Simulation summary

## tetragonal Ca₃Re₅O₂₀ (I4̄)
DFT (r2SCAN) results
density: 5.63 g/cm^3
atomisation energy per atom: 5.77 eV per atom
electronic density of states at the Fermi level N(E_F): 0.283 per eV per atom